DFT results

Crystal & Space group & System & Theory & Result \\
\hline
Mn2FeNi9 & No. 65 & +2% biaxial strain in the (001) plane & DFT (LDA) & magnetic moment per atom 1.13 μB per atom \\
LiBiZr2O6 & No. 123 & - & SevenNet-l3i5 (machine-learned potential) & E_form -2.38 eV/atom \\
Sc4InAlN6 & No. 8 & - & PET-OMAD-S (machine-learned potential) & lowest ω_opt(Γ) (< 0 if imaginary) 138.6 cm-1 \\
MgSnO2 & No. 129 & - & MACE-MPA-0+D3(BJ) (machine-learned potential) & atomic volume 14.5 A^3/atom \\
ThCoAl4 & No. 63 & - & PET-OMat-S (machine-learned potential) & bulk modulus K 100 GPa \\
Mn3Co2NiSi6 & No. 65 & - & DFT-PBEsol & mass density 5.544 g/cm^3; mean distance to the closest neighbouring atom 2.356 angstrom; a 4.853 angstrom; lattice parameter b 8.246 angstrom; lattice constant c 7.632 angstrom; mean distance between the silicon site and the 6 closest atoms 2.374 angstrom \\
FeMnCdPb & P4mm & at 6 GPa & DFT-PBEsol & ΔV/V -6.218 % \\
Hf3Zr2TiN6 & No. 12 & +1.2% uniaxial strain along [001] & DFT-r2SCAN & N(E) within ~0.4 eV of EF 0.323 states/eV per atom; energy relative to the unstrained structure 1.604 meV per atom; σ_uniaxial (tensile > 0) 4.221 GPa \\
Cs2AuBiBr6 & No. 123 & at 3 GPa & WC & atomic volume 33.2 A^3/atom \\
Pt6AgIn & No. 123 & +2% biaxial strain in the (110) plane & DFT-r2SCAN & atomic volume 16.3 A^3/atom \\
WTiNb2O8 & Pm & - & WC & N(E) within ~0.4 eV of EF 0.470 states/eV per atom \\
RbLiBi2O6 & No. 155 & - & DFT-PBEsol & atomic volume 14.0 A^3/atom \\